Calculations on Zn substituting for Pt (ZnPt) in RhPt3Al4 (space group R3) (1-in-12 replacement) with DFT-r2SCAN yield a substitution energy E_sub of 1.25 eV. With DFT-r2SCAN, we obtain for Cd substituting for Ga (CdGa) in Y3NiIn2Ga3 (space group P31m) (1-in-9 replacement) a substitution energy E_sub of 0.37 eV. With DFT-r2SCAN, we obtain for Sc substituting for Te in α-TeO2 (space group P41212) (1 in 16) a substitution energy E_sub of -5.00 eV. Calculations on I substituting for S in PdBiS (space group P213) (1 in 8) with DFT-HSE06 yield a substitution energy E_sub of 0.66 eV. Calculations on Cu substituting for Ag (CuAg) (site 1 of 2) in Pd12Ag3Ga (space group P4/mmm) (1-in-6 replacement) with optPBE-vdW (remark: doubtful: it includes the strain energy of another functional's geometry) yield a substitution energy E_sub of -0.07 eV. Calculations on Sn substituting for As (SnAs) in Pt5NiAs (space group Pmmm) (1-in-4 replacement) with DFT-HSE06 (remark: doubtful: it includes the strain energy of another functional's geometry) yield a substitution energy E_sub of -0.34 eV. Calculations on Ag substituting for Ta (AgTa) (site 1 of 2) in SrTa4O11 (space group P6_322) (1-in-8 replacement) with r2SCAN+D3(BJ) yield a substitution energy E_sub of 13.80 eV. Calculations on Ag substituting for Cu (AgCu) in MgCu2SiS4 (space group Pmn2_1) (1-in-8 replacement) with DFT-HSE06 (remark: doubtful: it includes the strain energy of another functional's geometry) yield a substitution energy E_sub of 0.47 eV. With r2SCAN+SOC, we obtain for Hg substituting for Ga (14-fold site) in Ir3PtGa4 (space group P4/mmm) (1 in 16) (remark: doubtful: it includes the strain energy of another functional's geometry) a substitution energy E_sub of 2.21 eV. Calculations on In substituting for Al (InAl) in Ag2TlAlS4 (space group I-4) (1-in-4 replacement) with TPSS (remark: doubtful: it includes the strain energy of another functional's geometry) yield a substitution energy E_sub of 1.49 eV. With r2SCAN+rVV10, we obtain for Ge substituting for Al (GeAl) (site 2 of 3) in ScGa3Al3N7 (space group Cm) (1-in-9 replacement) a substitution energy E_sub of 4.30 eV. With PET-MAD-S 1.6 (machine-learned potential), we obtain for Sc substituting for Y (ScY) in YIr2GaSi (space group P4/nmm) (1-in-8 replacement) a substitution energy E_sub of 0.59 eV.